DFT results

crystal; symmetry; case; functional; maximum eigenvalue of the atom's 3×3 on-site Hessian block (all other atoms frozen) [eV/Å²]; self-force constant along the middle principal axis with the rest of the lattice frozen [eV/Å²]; on-site IFC (softest axis, other atoms fixed) [eV/Å²]
diamond cubic Si; Fd-3m; B on Si's site next to interstitial O, charge -1, C1 but nearly Cs symmetry, atom: the defect's B, with 4 Si as neighbours; DFT (r2SCAN); 15.9; 14.2; 12.2
alpha-quartz silicon dioxide; -; boron-for-silicon substitution next to a magnesium-for-silicon substitution (B_Si–Mg_Si), charge -1, C1 symmetry, atom: the defect's B, with 3 O as neighbours; DFT (r2SCAN); 54.0; 51.2; 14.2